When the (010) face of LaCuO<sub>3</sub> (Pbcm) (12.6 Å thick layer) is calculated with r²SCAN+D3(BJ), the ionisation energy is 4.85 eV. When Fe<sub>3</sub>Pt<sub>2</sub>Ni (C2/m) is calculated with GGA-PBEsol, the shortest nearest-neighbor distance is 2.530 Å. We ran r²SCAN on CaZn<sub>2</sub>Sn<sub>2</sub> (I4/mmm) and found that its electronic density of states near the Fermi level (within about 0.2 eV) is 0.198 states/eV per atom. We ran GGA-PBEsol on the (001) face of KHfO<sub>3</sub> (C2/c) (8.3 Å thick layer) and found that its calculated smallest direct gap is 2.841 eV. When a neutral Pt-site vacancy (site 2 of 5) in WRhPt<sub>14</sub> (P4/mmm) (vs. pure elements, 32 atoms/cell) is calculated with PET-OMAD-S (machine-learned potential), the E<sub>form</sub> is 0.83 eV. When the (001) face of beta-osmium tetraphosphide (P-1) (18.7 Å thick layer) is calculated with r²SCAN, the conduction band minimum below the vacuum level is 4.66 eV. We ran LDA on In-site Cd in Ba<sub>2</sub>RuInO<sub>6</sub> (Fm-3m) (1 in every 4 substituted) (remark: not the ground state) and found that its calculated occupied-unoccupied gap is 0.000 eV. We ran GGA-PBEsol on Co4InS8 (F-43m) and found that its atomic volume is 17.2 A^3/atom. When Cu-site Au in Nb<sub>3</sub>Mo<sub>3</sub>CuAl (R3) (1 in every 4 substituted) is calculated with GGA-PBEsol, the substitution energy E<sub>sub</sub> is -0.70 eV. We ran PET-OMAD-S (machine-learned potential) on Ag9Cu (P4/mmm) and found that its atomic volume is 16.1 A^3/atom. When PoSe<sub>3</sub> (Im-3m) is calculated with PET-MAD-S 1.6 (machine-learned potential), the formation energy per atom is 0.20 eV per atom. When Si-site Al (next to 3 Ge, 3 Mo, 2 Si and 2 Ta) in TaMo<sub>3</sub>Ge<sub>4</sub>Si<sub>4</sub> (Pm) (1 in every 8 substituted) is calculated with optPBE-vdW, the electronic density of states near the Fermi level (within about 0.4 eV) is 0.322 states/eV per atom.